{"formula": "WAlN2", "sg": "P3m1", "xc": "PBEsol", "electronic density of states near the Fermi level (within about 0.4 eV) [states/eV per atom]": 0.554}
{"formula": "alpha-tungsten disilicide", "xc": "WC", "electronic density of states near the Fermi level (within about 0.4 eV) [states/eV per atom]": 0.137}